DFT results

isolated Ag adatom on Cu(100) under 3% biaxial compressive strain by PBEsol (remark: the same calculation in r2SCAN+rVV10 missed its lab check on metal adatoms) -> adsorption energy from the free atom (negative if bound) -2.762 eV
single P atom adsorbed on Ag(100) by PBEsol (remark: not checked against measurements) -> adsorption energy from the free atom (negative if bound) -4.030 eV
single Cu adatom on the uncovered anatase TiO₂(101) surface by rev-vdW-DF2 (remark: the same calculation in r2SCAN+rVV10 missed its lab check on metal adatoms) -> adsorption energy from the free atom (negative if bound) -2.120 eV
single In atom adsorbed on Al(110) by RPBE (remark: the same calculation in r2SCAN+rVV10 missed its lab check on metal adatoms) -> adsorption energy from the free atom (negative if bound) -2.452 eV